Calculated properties

1. NH₂/NH-terminated β-Si₃N₄(0001) (6.0 NH₂ nm⁻², 6.0 NH nm⁻²), reaction N-HfCl2(NH2)* + NH3 → N-HfCl(NH2)2* + HCl (co-reactant's ligand exchange; following N-H* + HfCl4 → N-HfCl3* + HCl and then N-HfCl3* + NH3 → N-HfCl2(NH2)* + HCl; the grafted Hf is bonded to one N and three NH2 of the surface), A = 1.50 nm² per surface cell: r2SCAN+rVV10 zero-point correction to the activation barrier (from an intermediate) -0.13 eV, zero-point vibrational energy (ZPVE) correction to the TS energy, relative to the separated reactants -0.01 eV, zero-point vibrational energy (ZPVE) correction to the adsorption energy of the reactant before it reacts 0.07 eV, zero-point vibrational contribution to the energy of reaction, from isolated reactants to isolated products -0.09 eV
2. bare Ti(0001), etch step NF3(g) → 3 F (each on 3 Ti) + N (on 3 Ti) (NF3 breaking its N-F bond), 1.19 nm² cell: r2SCAN+rVV10 (remark: r2SCAN+rVV10's magnetism here may be an artefact) zero-point correction to the activation barrier from the adsorbed state -0.05 eV, ZPE correction to E_TS (referenced to separated reactants) -0.05 eV, ΔZPE_ads (before reaction) -0.01 eV, zero-point vibrational energy correction to the reaction energy, separated reactants to product 0.00 eV
3. F-Si(110) surface with each top Si atom singly terminated, etch step (*Si)(*SiF)2SiF + HF(g) → (*Si)(*SiF)SiF2 + *SiHF (HF breaking the Si-Si chain bond), simulation cell of 1.25 nm²: r2SCAN+rVV10 ZPE correction to the activation energy from the adsorbed state -0.11 eV, zero-point vibrational energy (ZPVE) contribution to the transition state energy relative to isolated reactants -0.06 eV, zero-point vibrational energy (ZPVE) correction to the pre-reaction adsorption energy 0.05 eV, change in zero-point energy from the separated reactants to the product 0.05 eV
4. α-cristobalite SiO₂(101) with single silanols (one OH per surface Si) at 4.9 per nm², reaction O-Ru(EtCp)* + H2 → O-RuH* + EtCpH (co-reactant's ligand exchange; following O-H* + Ru(EtCp)(dmpd) → O-Ru(EtCp)* + Hdmpd; the grafted Ru is bonded to one O and one OH of the surface; dmpd = 2,4-dimethylpentadienyl), A = 1.63 nm² per surface cell: r2SCAN+rVV10 (remark: the reference surface relaxed to a lower form; the saddle covers only part of the step) zero-point energy correction to the activation energy from the adsorbed state -0.03 eV, zero-point vibrational energy (ZPVE) correction to the TS energy, relative to the separated reactants 0.13 eV
5. otherwise H-terminated 4H-SiC(0001) with bilayer steps, reaction F* + H* → HF(g) (recombinative desorption) at an atom of a step's edge and a top atom bonded to it (C-F and Si-H), A = 2.62 nm² per surface cell: r2SCAN+rVV10 zero-point correction to the activation barrier -0.13 eV, ZPE(separated products) − ZPE(initial state) -0.05 eV
6. otherwise clean (112̄0)-oriented GaN surface, reaction H2(g) + CH3* → H* + CH4(g) (exchange with a surface group; the molecule's H atom bonds to the surface group's C atom, and the rest of the molecule stays on the surface) at a surface Ga atom, neighbouring N atom carrying H, lateral cell area 1.14 nm²: r2SCAN+rVV10 (remark: a state may be no true minimum) zero-point energy correction to the activation energy from the adsorbed state -0.02 eV, zero-point vibrational energy (ZPVE) correction to the adsorption energy of the reactant before it reacts 0.08 eV
7. Ge(100)-(2×1), with one H on each dimer atom, etch step (*Ge)2(*GeH)GeH + HF(g) + H2O(g) → (*Ge)2(*GeH)GeF + H2(g) + H2O(g) (HF replacing H, with H2O as the proton's relay), 1.28 nm² cell: r2SCAN+rVV10 ZPE correction to the activation energy from the adsorbed state -0.10 eV, zero-point vibrational energy (ZPVE) contribution to the transition state energy relative to isolated reactants 0.06 eV, ΔE_ZPE (coadsorption of both molecules, before reaction) 0.16 eV, vibrational zero-point energy of the separated products relative to that of the separated reactants -0.12 eV
8. otherwise clean Si(001)-2×1 in which one P atom sits in the nearest like top site that has no bond to the site, reaction GeH3* → GeH2* + H* (decomposition of an adsorbed fragment; the group's H moves to a surface Si atom that is three or more bonds from its site, and its Ge atom bonds to a surface P atom that is two bonds from its site) at the two atoms of one dimer (Si-GeH3 and Si-H), A = 2.36 nm² per surface cell: r2SCAN+rVV10 (remark: a bare dimer is flat rather than buckled in some state; a structure isn't fully relaxed) zero-point correction to the activation barrier -0.10 eV
9. hydroxylated MgO(111), with 13.1 bridging OH per nm², reaction O-H* + InMe3 → O-InMe2* + CH4 (first ligand exchange), in-plane supercell area of 0.91 nm²: r2SCAN+rVV10 zero-point energy correction to the activation barrier from the adsorbed state -0.15 eV, ZPE contribution to the barrier height measured from the separated reactants -0.11 eV, ΔZPE of adsorption prior to reaction 0.04 eV, vibrational zero-point energy of the separated products relative to the separated reactants -0.02 eV
10. adsorbate-free amorphous HfO₂, ligand transfer O* + NbF5 → O-NbF4* + F*, which hands F to a top Hf atom (originally bonded to 5 O), surface area of 1.19 nm² per cell: r2SCAN+rVV10 (remark: a ligand has nearly transferred in the adsorbed state; one patch of a glass that a learned potential made) zero-point correction to the activation barrier from the adsorbed state -0.03 eV, ΔZPE_ads (before reaction) 0.06 eV
11. (100) surface of β-ZrF₄ with one ZrF₄ unit added, ligand transfer F* + SiCl4 → Cl* + SiFCl3, which hands Cl to the added Zr atom (originally bonded to 6 F), surface area of 1.54 nm² per cell: r2SCAN+rVV10 zero-point correction to the activation barrier from the adsorbed state 0.01 eV, ZPE correction to E_TS (referenced to separated reactants) 0.03 eV, ΔZPE_ads (before reaction) 0.02 eV, difference in zero-point vibrational energy between the separated products and the separated reactants 0.01 eV
12. hydroxylated alpha-Al₂O₃ (0001) surface with 15.3 bridging OH groups per square nanometre, reaction O-H* + O-WCl4* → (O)2WCl3* + HCl (later ligand exchange; following O-H* + WCl5 → O-WCl4* + HCl; the grafted W is bonded to one O of the surface), A = 1.37 nm² per surface cell: r2SCAN+rVV10 zero-point correction to the activation barrier -0.15 eV, ZPE(separated products) − ZPE(initial state) -0.17 eV
13. clean Si(001)-2×1, with one Ge atom just under the site, reaction GeH4(g) → GeH3* + H* (dissociative adsorption) at the two atoms of one dimer (bare Si and bare Si), 2.36 nm² cell: r2SCAN+rVV10 zero-point energy correction to the activation energy from the adsorbed state -0.03 eV, zero-point vibrational energy (ZPVE) correction to the TS energy, relative to the separated reactants 0.00 eV, zero-point vibrational energy (ZPVE) correction to the adsorption energy of the reactant before it reacts 0.03 eV, zero-point vibrational energy (ZPVE) correction to the reaction energy of the product relative to the separated reactants 0.06 eV
14. hydroxylated wurtzite ZnO(0001) with 5.6 bridging OH/nm², reaction OH* + EtSH → SEt* + H2O (surface group's replacement), A = 1.08 nm² per surface cell: r2SCAN+rVV10 (remark: the polar slab has an unscreened field; the saddle covers only a later part of the step) zero-point contribution to the forward activation energy, from the start of the path -0.09 eV, zero-point vibrational energy (ZPVE) correction to the TS energy, relative to the separated reactants 0.04 eV
15. In₂O₃(111) (bixbyite, Ia-3, clean surface), etch step CHF3(g) → CHF2 (on 1 O) + F (on 2 In) (CHF3 breaking its C-F bond), simulation cell of 1.78 nm²: r2SCAN+rVV10 ZPE correction to the activation energy from the adsorbed state -0.10 eV, zero-point vibrational energy (ZPVE) contribution to the transition state energy relative to isolated reactants -0.08 eV, zero-point vibrational energy (ZPVE) correction to the pre-reaction adsorption energy 0.02 eV, change in zero-point energy from the separated reactants to the product 0.02 eV
16. bare Ru(0001) surface, reaction MoO2Cl* → MoO2* + Cl* (further dissociation; following MoO2Cl2 → MoO2Cl* + Cl*; the grafted Mo is bonded to three Ru of the surface), A = 1.01 nm² per surface cell: r2SCAN+rVV10 zero-point correction to the activation barrier -0.01 eV, ZPE contribution to the reaction energy ΔE 0.00 eV
17. bare W(110) surface, reaction OMe* + H* → MeOH (ligand's removal by adsorbed hydrogen; following MeOH → OMe* + H*), A = 1.13 nm² per surface cell: r2SCAN+rVV10 zero-point correction to the activation barrier -0.06 eV, ZPE(separated products) − ZPE(initial state) 0.07 eV
18. clean Si(001)-2x1, reaction SiH2Cl2(g) → SiHCl2* + H* (dissociative adsorption; SiHCl2 goes to the As atom and H to the Si atom) at the two atoms of one dimer (bare Si and bare As), A = 2.36 nm² per surface cell: r2SCAN+rVV10 zero-point energy correction to the activation energy from the adsorbed state -0.03 eV, zero-point vibrational energy (ZPVE) correction to the TS energy, relative to the separated reactants -0.02 eV, zero-point vibrational energy (ZPVE) correction to the adsorption energy of the reactant before it reacts 0.01 eV, zero-point vibrational energy (ZPVE) correction to the reaction energy of the product relative to the separated reactants 0.02 eV
19. H-passivated Si₀.₇₅Ge₀.₂₅(001)-2×1, except at the reaction site, reaction Cl* + H* → HCl(g) (recombinative desorption) at neighbouring atoms of two dimers in one row (Si-Cl and Si-H), A = 2.41 nm² per surface cell: r2SCAN+rVV10 (remark: one random arrangement of the alloy; the saddle may be that of another motion) zero-point correction to the activation barrier -0.05 eV
20. bare anatase TiO2(001), etch step *TiF + HF(g) → *TiF-F + H (on 1 OH) (HF splitting its H-F bond; once the site has reacted with 1 HF), 1.28 nm² cell: r2SCAN+rVV10 zero-point correction to the activation barrier from the adsorbed state -0.02 eV, ZPE correction to E_TS (referenced to separated reactants) 0.06 eV, ΔZPE_ads (before reaction) 0.08 eV, zero-point vibrational energy correction to the reaction energy, separated reactants to product 0.11 eV
21. Nb(110) + 3.3 Cl nm⁻² (terrace), etch step *NbO + *Cl → NbOCl(g) (the Nb is an adatom, and takes Cl from the terrace), surface area of 1.23 nm² per cell: r2SCAN+rVV10 zero-point correction to the activation barrier -0.01 eV
22. Ir(111) + 8.8 F nm⁻² (terrace), etch step *IrF3 + *F → IrF4(g) (the Ir is an adatom, and takes F from the terrace), surface area of 1.02 nm² per cell: r2SCAN+rVV10 zero-point correction to the activation barrier -0.02 eV
23. H/Ge(110), reaction H* + H* → H2(g) (recombinative desorption) at two bonded surface atoms (Ge-H and Sn-H), A = 1.36 nm² per surface cell: r2SCAN+rVV10 (remark: the surface rearranged as it relaxed) zero-point correction to the activation barrier -0.09 eV, ZPE(separated products) − ZPE(initial state) -0.11 eV
24. clean silicon (001) 2×1 surface under an equibiaxial in-plane strain of +1.5%, reaction Sb (second layer) + Si (top layer) → Sb (top layer) + Si (second layer) (direct exchange between the top two layers; the two bonded atoms swap places directly, with no adatom or vacancy to help), A = 2.44 nm² per surface cell: r2SCAN+rVV10 (remark: a bare dimer is flat rather than buckled in some state; its electronic state is in doubt; on this stretched face a flat dimer may be lower) zero-point correction to the activation barrier -0.03 eV
25. pristine β-Ga₂O₃(010), ligand transfer O* + COCl2 → O-COCl* + Cl*, which hands Cl to a top Ga atom (originally bonded to 3 O), surface area of 1.37 nm² per cell: r2SCAN+rVV10 (remark: the surface is metastable, as it has a lower form) zero-point correction to the activation barrier from the adsorbed state -0.02 eV, ZPE correction to E_TS (referenced to separated reactants) 0.01 eV, ΔZPE_ads (before reaction) 0.04 eV, zero-point vibrational energy correction to the reaction energy, separated reactants to product 0.07 eV
26. InF₃(011̄2), ligand transfer F* + HCl → Cl* + HF, which hands Cl to a top In atom (originally bonded to 6 F), surface area of 1.17 nm² per cell: r2SCAN+rVV10 zero-point correction to the activation barrier from the adsorbed state -0.02 eV, ZPE correction to E_TS (referenced to separated reactants) 0.04 eV, ΔZPE_ads (before reaction) 0.05 eV, difference in zero-point vibrational energy between the separated products and the separated reactants 0.04 eV
27. clean GaSb(110), reaction N (adatom) + Sb (top layer) → N (top layer) + Sb (adatom) (an adatom's exchange into the top layer), 1.58 nm² cell: r2SCAN+rVV10 (remark: other bonds change too) zero-point correction to the activation barrier -0.01 eV, ZPE contribution to the reaction energy ΔE 0.01 eV
28. five-coordinate site of ScF₃(100), ligand transfer F* + AlCl(CH3)2 → CH3* + AlFCl(CH3), which hands CH3 to a top Sc atom (originally bonded to 5 F), surface area of 1.62 nm² per cell: r2SCAN+rVV10 zero-point correction to the activation barrier from the adsorbed state 0.00 eV, ZPE correction to E_TS (referenced to separated reactants) 0.03 eV, ΔZPE_ads (before reaction) 0.03 eV
29. 2×2-reconstructed InN(0001) surface with N adatoms and H coverage, reaction Mg(C5H5)2(g) + H* → MgC5H5* + C5H6(g) (exchange with a surface group; the molecule's C atom bonds to the surface group's H atom, and the rest of the molecule stays on the surface) at a surface N adatom, A = 1.30 nm² per surface cell: r2SCAN+rVV10 (remark: the saddle covers only a later part of the step) zero-point energy correction to the activation energy from the adsorbed state -0.13 eV, zero-point vibrational energy (ZPVE) correction to the TS energy, relative to the separated reactants -0.12 eV
30. five-coordinate site of GaF₃(011̄2), ligand transfer F* + SiHCl(CH3)2 → Cl* + SiHF(CH3)2, which hands Cl to a top Ga atom (originally bonded to 5 F), surface area of 2.01 nm² per cell: r2SCAN+rVV10 zero-point correction to the activation barrier from the adsorbed state -0.01 eV, ZPE correction to E_TS (referenced to separated reactants) 0.03 eV, ΔZPE_ads (before reaction) 0.04 eV